Cu3AsS4 (#215), +3% equibiaxial strain in (111) by HSE12 → E_strained − E_unstrained 14.19 meV atom⁻¹, mean in-plane stress (negative in compression) 3.880 GPa
Rb2I2BrCl3 (#160) by PET-MAD-S 1.6 (machine-learned potential) → bulk modulus 12 GPa
NaLiBeS2 (sodium lithium beryllium sulfide) (#46) by GGA-PBEsol (remark: doubtful: the cell and its end members may not have kept one structure) → alloy formation enthalpy from the Ibam parent compounds Na2BeS2 and Li2BeS2 25.30 meV atom⁻¹
Pd2RhAl3 intermetallic (#164) by GGA-PBEsol → bulk modulus 184 GPa